Compound  Case  Theory  Remark  Mean Born dynamical charge of Ta [e]  Mean Born dynamical charge of Hf [e]  Mean Born dynamical charge of Zr [e]  Mean Born dynamical charge of Ca [e]  Mean Born dynamical charge of O [e]
tetragonal polymorph of Hf0.5Zr0.5O2 (P42/nmc) with 3.12% of its cation sites taken by Ca and 6.25% by Ta  no applied stress, one SQS realization with cell contents Zr15Hf14Ta2CaO64  r²SCAN+rVV10  the tetragonal cell is distorted, and is tetragonal only on average  6.29  5.31  5.39  2.51  -2.66